DFT results

C-type Y$_{2}$O$_{3}$, fluorine–zirconium defect pair (F$_{\mathrm{O}}$–Zr$_{\mathrm{Y}}$), net charge -2, at the Y lattice position having 6 O atoms 2.25 to 2.33 Å away; r2SCAN (remark: such values missed their lab check, which had only other elements; the ground state's spin is unsure); initial-state chemical shift of the yttrium 3d binding energy for one atom 5.0 Å from the centre of the defect, referenced to the perfect lattice: -0.58 eV; initial-state chemical shift of the yttrium 3d binding energy for one atom 5.4 Å from the centre of the defect, referenced to the perfect lattice: -0.55 eV